Calculated properties

Calculations on GaSb with an amorphous Si0.8Ti0.2O1.71N0.19 overlayer with r²SCAN with hybrid band edges (remark: a learned potential made the glass; this method failed its lab check) yield an electron tunneling barrier of 2.728 eV and a hole tunneling barrier of 3.629 eV.
Calculations on Rh (111)/wurtzite-type AlN (10−10) with r²SCAN+rVV10 with HSE06 band edges yield an n-type Schottky barrier of 3.45 eV.
With r²SCAN with HSE06 band edges, we obtain for β-Ga2O3 (001) contacted by In (remark: this method failed its lab check) an n-type Schottky barrier of 1.33 eV and a p-type Schottky barrier of 2.86 eV.
With r²SCAN+rVV10 with HSE06 band edges, we obtain for a monoclinic Ni3Sn4 (100) contact to SiO2 (101) (P4_12_12) (remark: this method failed a lab check: a barrier's change between two metals on one substrate) an n-type Schottky barrier of 3.48 eV and a p-type Schottky barrier of 4.07 eV.
With r²SCAN+rVV10 with HSE06 band edges, we obtain for monolayer antimonene on As(01-12) (remark: this method failed a lab check: a barrier's change between two contacts, against spectra) an n-type Schottky barrier of 0.792 eV and a p-type Schottky barrier of 0.677 eV.
Calculations on GaN (0001) contacted by PdSi with r²SCAN with HSE06 band edges (remark: this method failed its lab check) yield an n-type Schottky barrier of 1.02 eV and a p-type Schottky barrier of 2.14 eV.
Calculations on 6H-SiC (000-1) contacted by YCo3 with r²SCAN with HSE06 band edges (remark: this method failed its lab check) yield an n-type Schottky barrier of 1.84 eV and a p-type Schottky barrier of 1.07 eV.
With r²SCAN+rVV10 with HSE06 band edges, we obtain for an antiperovskite Ti3AlC (100) contact to cubic CdSe (110) (remark: this method failed a lab check: a barrier's change between two metals on one substrate) an n-type Schottky barrier of -0.46 eV and a p-type Schottky barrier of 1.85 eV.
Calculations on CdSe (0001) contacted by LaOs2 with r²SCAN with HSE06 band edges (remark: this method failed its lab check) yield an n-type Schottky barrier of -0.77 eV and a p-type Schottky barrier of 2.19 eV.
With r²SCAN with hybrid band edges, we obtain for GaN with an amorphous Hf0.7Ga0.3O1.59N0.18 overlayer (remark: a learned potential made the glass; this method failed a lab check: barrier for electrons) an electron tunneling barrier of 1.581 eV.
With r²SCAN with HSE06 band edges, we obtain for 3C-SiC (110) contacted by TiH2 (remark: this method failed its lab check) an n-type Schottky barrier of 0.09 eV and a p-type Schottky barrier of 2.13 eV.
Calculations on Ge (111) contacted by VP with r²SCAN with HSE06 band edges (remark: this method failed its lab check) yield an n-type Schottky barrier of 0.79 eV and a p-type Schottky barrier of -0.13 eV.